Calculations on initially bare Ge(100), with buckled dimers (p(2×2)), after adsorbing 6.3 F per nm² (1.28 nm² cell) with r2SCAN+rVV10 (remark: from a provisional projection) yield a mean ICOHP of the intact back bonds to Ge before the modification (surface Ge bonded to 1 F of the added atoms) of -4.86 eV and a mean ICOHP of the intact back bonds to Ge after the modification (surface Ge bonded to 1 F of the added atoms) of -5.14 eV.